{"formula": "wurtzite AlN", "sg": "P63mc", "case": "Mg on Al's site next to Sc on Al's site, charge 0, spin 1/2, about Cs symmetry, nucleus: Al with 4 N at 1.87 to 1.90 Å, 1.9 Å from the atom with the most spin", "xc": "DD-PBE0 on HSE06 geometries", "remark": "the isotropic part lacks core polarization", "isotropic component of the aluminum-27 hyperfine interaction [MHz]": -24.2, "²⁷Al anisotropic hyperfine constant b (A∥ = a + 2b) [MHz]": 0.83}